Compound, Space group, Functional, Remark, Energy of mixing from Fe2Al3 and Mn2Al3 in the I4/mmm structure [meV/atom]
MnFeAl3, Cmcm, AM05, doubtful: it includes the strain energy of another functional's geometry, 17.85